First-principles data

* cleavage of hydrogen from surface-bound CH2CH2NCH2, with CH2CHNCH2 and H both staying adsorbed, on Ni2Al3(10-11) terminated by aluminum: rev-vdW-DF2 (remark: this method missed its lab check) activation barrier relative to the adsorbed reactant 0.37 eV
* interstitial V in amorphous Si3N4, charge +2 e, most stable site in each amorphous cell, cell-averaged: DFT-r2SCAN (remark: a learned potential made the glass; the guest binds to a flaw of the glass in some cells) net Bader charge of V 1.45 e, total spin moment M_tot 2.5 Bohr magnetons
* α-Ga2O3 (R-3c) doped with Ta on 6.25% of the Ga sites (2.6×10²¹ cm⁻³), neutral dopants arranged periodically, fixed undoped r2SCAN cell, without spin-orbit interaction: TASK on r2SCAN geometries (remark: the same calculation in HSE06 missed its lab check; dopant states pin the Fermi level, so the carrier count is an estimate) optical effective mass m*_opt from rigidly filling the undoped host's conduction band with as many electrons 0.340 m_e, bare plasma energy for the same number of electrons in the rigid bands of the undoped host 1.03 eV
* bare TiN(100), gain peak (mostly the C-H stretch of CH3 bonded to Si) in the infrared difference spectrum (after less before, reacting groups only, field normal to the surface, 20 cm-1 line width) of the step SiMe3Cl → SiMe3* + Cl*, 1.2 nm² cell: r2SCAN+rVV10 (remark: not checked against measurements; the product may have lower forms) increase in I_IR per cell, reported as one line of the same peak amplitude 5.6 km/mol